the reaction Ru(C6H6)(chd)* → Ru(cyclo[CH2CHCHCHCHCH])(C6H6)* + H* on Ru(0001) precovered with 3.8 NH per nm² (1.59 nm² cell, chd: 1,3-cyclohexadiene) was studied in r²SCAN+rVV10//rev-vdW-DF2 (remark: the same calculation in rev-vdW-DF2 missed its lab check on clean surfaces' barriers), where its activation barrier from the adsorbed reactant equals 1.29 eV and its energy of the transition state less that on the clean surface, both relative to the gas equals 0.60 eV.
Within RPBE//rev-vdW-DF2, the reaction CH3CH(CH3)NC(CH3)NC(CH2)CH3* → CH3CH(CH3)NC(CH3)NC(CH)CH3* + H* on Al/Ni-terminated NiAl(110) is found to have an activation barrier from the adsorbed reactant of 0.84 eV.